Calculations on Ge2In2O5 (space group P-3m1, trigonal) with DFT (LDA) (remark: doubtful: the gap is so narrow that the bands may be inverted) yield a hole mass (harmonic mean over directions) of 1.217 m_e.
Calculations on BiINaY (space group P4/mmm, tetragonal) with DFT-PBE (remark: doubtful) yield a density of states within about 0.2 eV of the Fermi level of 0.054 states/eV per atom.
With SevenNet-l3i5 (machine-learned potential), we obtain for CN3V4 (space group Pm-3m, cubic) a lowest optical phonon at the zone centre (negative if imaginary) of -140.3 cm⁻¹.
With PBE+D3(BJ), we obtain for AuO2 (space group Cmcm) (+1.6% uniaxial strain along [100], other dimensions held) a density of states within about 0.2 eV of the Fermi level of 0.778 states/eV per atom, an energy relative to the unstrained cell of 3.458 meV/atom and a uniaxial stress, positive in tension of 5.382 GPa.
With PW91, we obtain for Cl2Li2NbP2Ta (space group P-6m2, hexagonal) (remark: doubtful: it includes the strain energy of another functional's geometry) a formation energy of -0.63 eV/atom.
With SevenNet-l3i5 (machine-learned potential), we obtain for InGa2Al2P5 (space group Imm2) a shear modulus (Hill average) of 39.04 GPa and a Young's modulus (Hill average) of 98.98 GPa.
Calculations on GaIn4NSb4 (space group Cm, monoclinic) with MACE-MPA-0 (machine-learned potential) (remark: without LO-TO splitting) yield a highest zone-center phonon frequency of 474 cm-1.
Calculations on rock-salt BaO (space group Fm-3m, cubic) (under 1 GPa pressure) with rigid-ion Morse (force field) yield a volume of 20.5 Å³/atom.
Calculations on a sheet of W2MoS4Se2 with DFT-PBEsol yield a lattice constant a of 3.186 Å, a lattice constant b of 16.54 Å, a mean distance to the nearest neighbour of 2.422 Å, a height between the outermost atoms of 3.299 Å, a shortest distance from Se to its first shell of neighbours of 2.513 Å and a longest distance from Se to its first shell of neighbours of 2.525 Å.
Calculations on AlInO2Ti4 (space group P-6m2, hexagonal) (biaxially strained by +1.6% in the (10-10) plane) with DFT (LDA) yield a density of states within about 0.2 eV of the Fermi level of 0.691 states/eV per atom.
With r2SCAN+rVV10, we obtain for HfO8Ti2V (space group Cmmm, orthorhombic) (uniaxial [100] strain of +1.6%) (remark: doubtful) a density of states within about 0.4 eV of the Fermi level of 0.230 states/eV per atom and a spin polarisation near the Fermi level of 99.58 %.
With DFT-PBEsol, we obtain for a 2D form of O2W (remark: without LO-TO splitting) a highest zone-center phonon frequency of 712 cm-1.